DFT results

PBEsol+SOC predicts that the (0001) surface of U2N3 (P-3m1) (11.3 Å film) has an E_vac − EF of 4.03 eV.

r²SCAN+rVV10 gives Ta substituting for Zr in Ba3Zr2PbO9 (P-3m1) (1 in 6) (remark: doubtful: the moment doesn't fit the electron count, so bands are partly filled on this k-mesh) a total spin magnetic moment of the cell of 0.852 μ_B and a max. atomic spin moment ms of 0.062 μ_B.